Crystal & Space group & Case & Method & Remark & Result \\
\hline
baddeleyite (zirconia) & - & Au dopant on a Zr site, defect charge -2, electron spin 1/2, point symmetry ~C1 & DFT-HSE06 & - & N↑ − N↓ summed over all Au atoms 0.55 electrons; N↑ − N↓ summed over all O atoms 0.43 electrons; N↑ − N↓ summed over all Zr atoms 0.03 electrons \\
acidic Zr–N hydrolysis of ZrF$_3$-NH$_2$ (oxidized Zr nitride surface cluster) with H$_3$O⁺(aq) & - & with 3 extra water molecules treated explicitly, 1 mol L⁻¹ etchant, via hydrolysis & LC-ωPBE-D3(BJ)/SMD//B3LYP-D4 & this method missed its lab check; the metal has fewer neighbors than in many solids, so may react far more easily than its film; the metal may hold too few waters; ωB97M-V's barriers on metals are below measured ones & Δ‡G at 25 °C (greatest increase from the reactants or any preceding local minimum) 48.2 kJ/mol; log10(k$_{Eyring}$/s⁻¹) per bond at 25 °C with 1 mol/L etchant 4.4 \\
Pca2₁ Hf$_{0.5}$Zr$_{0.5}$O$_2$ with 6.25% Sn on the cation sites & - & (001) film with ε$_{xx}$ = ε$_{yy}$ = 0% in the film plane, one Hf$_{15}$Zr$_{15}$Sn$_2$O$_{64}$ SQS supercell, homogeneous reversal, former spacer layers carrying the polarization afterwards and former polar layers acting as spacers & DFT-r2SCAN & the same calculation in r2SCAN+rVV10 missed its lab check; real films switch at far lower fields & intrinsic coercive field for forward switching, from the steepest slope of the energy path 13.1 MV/cm; intrinsic switching field from the maximum slope of the energy path, backward 13.0 MV/cm \\
monoclinic HfO2 & P21/c & C on O's site next to Nb on Hf's site, charge -2, spin 1/2, on the O site with 4 Hf at a mean 2.20 Å, about C1 symmetry, nucleus: Nb with 1 C at 1.99 Å and 6 O at 2.10 to 2.36 Å, part of the defect and with the most spin & PBEsol on HSE06 geometries & - & atomic spin population (Voronoi partitioning) 0.605 electrons \\
B4 zinc oxide & - & Tc dopant on a Zn site, most favourable atomic arrangement for each defect charge & DFT-HSE06 & not checked against measurements & relaxation volume (charge state +3, electron reservoir at the VBM) 17.1 Å^3; relaxation volume for q = +3, E$_F$ at the CBM 24.9 Å^3; strain derivative of the defect formation energy, dE_f/dε, for biaxial tension in the (001) plane, q = +3, E$_F$ at the VBM -254 meV/%; slope of defect formation energy vs. tensile strain, uniaxial stress along [100], charge +3, Fermi level at the valence band edge -72 meV/% \\
copper dialuminide & I4/mcm & Bi diffusion via vacancies, substituting for Al, as a complex with a vacant Al site & DFT-r2SCAN & - & Bi magnetic moment in the lowest-energy configuration 0 μB; defect relaxation volume in the ground state 5.9 Å^3; closest Bi-Cu contact in the lowest-energy structure 2.94 angstrom; closest Bi-Al contact in the lowest-energy structure 2.96 angstrom \\
γ-InSe (R3m) with Ge on 3.12% of the In sites (5.3×10²⁰ cm⁻³) & - & bulk layered crystal, periodic array of neutral dopants, site beside 3 Se and 1 In (in its layer's upper half, along z), at the undoped r2SCAN+rVV10 lattice, site symmetry 3m, no spin-orbit coupling & LAK on r2SCAN+rVV10 geometries & not checked against measurements; another form is close in energy, and other methods may prefer it & magnetic moment per impurity atom 1 μB; local magnetization on Ge 0.16 μB; local magnetic moment on the neighbors of Ge 0.37 μB \\
SiHCl$_2$ adsorbed on Ru/Si-terminated CsCl-type RuSi(110) precovered with 12.3 O per nm² & - & in-plane cell area 0.97 nm² & rev-vdW-DF2 & the surface itself rearranges; the layer rearranges into a lower form than its reference; the search may have missed a lower arrangement of the layer; may include a further rebuilding of the surface & net charge of the adsorbed species by Bader analysis -0.04 e; ΔΦ$_{ads}$ 0.38 eV; maximum harmonic vibrational wavenumber of the adsorbate 2147 cm-1 \\
aqueous-phase reaction of HF with Si(SiH$_3$)(OH)$_2$-SiH$_3$ (Si cluster model) that breaks the Si-Si bond & - & 6 extra explicit H2O, [etchant] = 1 M, associative pathway & ωB97M-V/SMD//B3LYP-D4 & this method missed its lab check & free energy of the pre-reaction complex with respect to the isolated reactants at 25 °C 16.0 kJ/mol; G(TS1) − G(separated reactants) for Si–F formation at 25 °C 53.2 kJ/mol; free energy of intermediate 1 (adduct) at 25 °C with respect to the separated reactants 41.3 kJ/mol; ΔG(IM2) relative to isolated reactants (bond cleaved, new group on central atom, T = 25 °C) 46.5 kJ/mol; ΔG$_{PC}$ relative to isolated reactants (T = 25 °C) -114.4 kJ/mol \\
reaction Ti(CH3)2Cp2* → Ti(CH3)2(Cp)* + (Cp)* on Si-terminated C54-TiSi2(111) precovered with 2.8 (Cp) per nm² & - & in-plane cell area 1.82 nm² & optB88-vdW//rev-vdW-DF2 & the same calculation in rev-vdW-DF2 missed its lab check on clean surfaces' barriers & forward barrier E$_a$,fwd, referenced to the adsorbed reactant 2.15 eV; apparent activation energy relative to the gas-phase reactant 1.19 eV; transition-state destabilisation relative to the clean surface, both energies referenced to the gas (positive = less stable) 0.86 eV \\
hexagonal lanthanum oxide & - & Si dopant on a La site complexed with interstitial O, charge 0, spin 1/2, about C1 symmetry, nucleus: La with 8 O at 2.40 to 2.80 Å, 2.79 Å from the atom with the most spin, mean of 2 alike & PBEsol on HSE06 geometries & this charge is never the stable one; the isotropic part lacks core polarization & ¹³⁹La Fermi contact hyperfine coupling -14.8 MHz; axial component T of the ¹³⁹La A-tensor (A∥ = a$_{iso}$ + 2T) -1.02 MHz \\
additional F atom in a-TaN & - & not ZPE-corrected, mean across cells & DFT-r2SCAN & not checked against measurements; a most stable site has a host atom moved to another place, and a lower one may have been missed; an unconverged hop may be higher; leaves out a cell with no converged saddle; for H in metallic glasses such barriers are mostly above the measured ones; a learned potential made the glass & diffusion activation energy 3.09 eV \\
a shorted capacitor of tetragonal (P4mm) PbZr0.5Ti0.5O3 (001) between Ru(0001) electrodes & - & 11 cation planes thick, ending in (Zr,Ti)O2, ordered alloy, hcp Ru strained to fit the film, abrupt single-domain model, planes counted from the interface that the polarization points away from & r2SCAN+rVV10 & not checked against measurements & N(E$_F$) in cation plane 7 0.00021 per eV per cation; N(E$_F$) in cation plane 8 0.00032 per eV per cation; N(E$_F$) in cation plane 9 0.0058 per eV per cation; N(E$_F$) in cation plane 10 0.014 per eV per cation; N(E$_F$) in cation plane 11 0.21 per eV per cation \\
amorphous phase of InGaZnO$_4$ (270 K/ps quench) & - & Ga atom (bonded to 4 O; 2.69 Å from the defect) at an O vacancy with one H 3.0 Å away (charge -1; as H on metal; the missing O was bonded to 1 In, 1 Ga and 1 Zn; the metals nearest to the vacant site are Zn at 1.6 Å, In at 2.0 Å, Ga at 2.5 Å, Zn at 3.1 Å and Zn at 3.5 Å) & DFT-r2SCAN & not checked against measurements; a learned potential made the glass; it may ionize in a larger cell; metals trap two of the electrons, and in HSE06 such forms are almost never as stable as charge +1; includes a lasting rearrangement of the glass; without the cell's charged background, about 0.2 eV higher per unit of positive charge; with the core hole its sign may differ & Ga 1s BE shift (initial state only) vs. mean Ga BE of the defect-free film -0.13 eV; initial-state gallium 1s core-electron binding energy minus that of the same atom without the defect 0.12 eV \\
amorphous indium zinc oxide with an atomic In:Zn ratio of 5:1 & - & In atom (neighbours O at 2.10, 2.11, 2.20 and 2.21 Å; H at 1.83 Å; nearest metal Zn at 3.18 Å; 1.83 Å from the defect) at two interstitial H from a split H2 (charge 0; as one H on metal and a hydroxyl; the metals nearest to either H are In at 1.8 Å, Zn at 2.3 Å, Zn at 2.4 Å, In at 2.8 Å and In at 2.8 Å) & LAK on r2SCAN geometries & such values missed their lab check, which had only other elements; a learned potential made the glass & C_Q (e²qQ/h) of ¹¹⁵In -266 MHz; η (EFG) 0.19 \\
tantalum disilicide & P6$_2$22 & C40 structure, uniaxial tension along [10$\bar{1}$0], all other stress components relaxed & DFT-PBEsol & - & σ$_{true}$ at 15% tensile strain 26.0 GPa; σ$_{true}$ at 16.3% tensile strain 26.0 GPa; σ$_{true}$ at 17.5% tensile strain 26.0 GPa; σ$_{true}$ at 18.8% tensile strain 25.4 GPa; σ$_{true}$ at 20% tensile strain 24.6 GPa \\
Mo/o-ZrO$_2$/Mo stack in short circuit ((001)-oriented Pca2_1 film, (110)-oriented metal) & - & N = 8 cation planes, bcc Mo electrodes strained to the film lattice, abrupt monodomain model, P from the cubic (Fm-3m) fluorite reference, top interface modified by −1/2 O and +1/2 F per outermost cation, P toward the top interface & r2SCAN+rVV10 & not checked against measurements & normal component of the electric field within the film (negative if directed against the polarisation) 0.9 MV/cm \\
amorphous indium gallium oxide with an atomic In:Ga ratio of 1:5 & - & Ga atom (with a share of the trapped electrons; neighbours O at 1.91, 1.94 and 1.95 Å; nearest metal Ga at 2.43 Å; 1.55 Å from the defect) at an O vacancy with one H 2.9 Å away (charge -1; as H on metal; the missing O was bonded to 4 Ga; the metals nearest to the vacant site are Ga at 1.4 Å, Ga at 1.5 Å, Ga at 2.4 Å, Ga at 3.5 Å and Ga at 3.8 Å) & HSE06 ΔSCF on r2SCAN geometries & not checked against measurements; a learned potential made the glass; metals trap two of the electrons, and in HSE06 such forms are almost never as stable as charge +1; without the cell's charged background, about 0.2 eV higher per unit of positive charge & gallium 2p core-level binding energy minus its mean value in the film without defects -0.35 eV \\
reaction MoCp(CO)2(NO)* → MoCp(CO)2* + NO* on Mo(110) precovered with 11.4 O per nm² & - & in-plane cell area 1.75 nm² & harmonic transition-state theory on RPBE//rev-vdW-DF2 & the layer rearranges into a higher form than its reference, and a lower one may exist; the layer has a lower arrangement that the search missed; may be too fast, as any rise to the separated fragments isn't counted & log10(k$_1$/s⁻¹), forward step, T = 200 °C 5.4; log10(k$_1$/s⁻¹), forward step, T = 300 °C 6.9; log10(k$_1$/s⁻¹), forward step, T = 400 °C 7.9 \\
Pd(111) with 1.0 Cl per nm² on its terrace & - & etch step *PdCl + *Cl → PdCl2(g) (the Pd is an adatom, and takes Cl from the terrace), 1.05 nm² cell & RPBE//r2SCAN+rVV10 & not checked against measurements; its electronic state is in doubt & reaction energy with the adsorbed products as the final state -0.40 eV \\
bare GaAs(111)A-(2×2) & - & neutral Cd atom on Ga's site, A = 1.66 nm² per surface cell & rev-vdW-DF2//r2SCAN+rVV10 & r2SCAN+rVV10 missed its lab check & segregation energy to the first atomic layer from the fifth (negative values favor segregation) -0.45 eV; ΔE$_{seg}$ from the 5th to the 3rd atomic layer (negative favours segregation) -0.25 eV \\
amorphous indium zinc oxide with an atomic In:Zn ratio of 1:5 & - & O atom (bonded to 4 Zn; 3.46 Å from the defect) at an O vacancy holding two H (charge +2; as one H on metal and a hydroxyl; the missing O was bonded to 4 Zn; nearest metals Zn at 1.7 Å, Zn at 2.0 Å, Zn at 2.2 Å, Zn at 2.6 Å and In at 3.1 Å) & DFT-r2SCAN & not checked against measurements; a learned potential made the glass; includes a lasting rearrangement of the glass; without the cell's charged background, about 0.2 eV higher per unit of positive charge; with the core hole its sign may differ & O 1s BE shift (initial state only) vs. mean O BE of the defect-free film 0.33 eV; initial-state oxygen 1s core-electron binding energy minus that of the same atom without the defect -0.01 eV \\
Ru(0001), with a quarter layer of O in hcp hollows (2×2) & - & recoil ejection of Ru from the surface, kick along the outward normal to the Ru atom, which has 10 Ru-Ru and 1 Ru-O bonds to the surface and lies 1.14 Å below the highest atom, 1.01 nm² cell at 0 K & r2SCAN molecular dynamics & not checked against measurements & estimated asymptotic outward kinetic energy of Ru for an initial recoil energy of 9.66 eV 0.47 eV; estimated asymptotic outward kinetic energy of Ru for an initial recoil energy of 12.31 eV 3.20 eV \\
amorphous gallium zinc oxide with an atomic Ga:Zn ratio of 1:1 & - & Ga atom (bonded to 4 O; 1.78 Å from the defect) at an O vacancy (charge +2; the missing O was bonded to 3 Ga; nearest metals Ga at 1.8 Å, Ga at 1.8 Å, Ga at 2.3 Å, Zn at 3.3 Å and Zn at 3.4 Å) & HSE06 on r2SCAN geometries & such values missed their lab check; a learned potential made the glass; includes a lasting rearrangement of the glass & ⁷¹Ga C_Q 10.5 MHz \\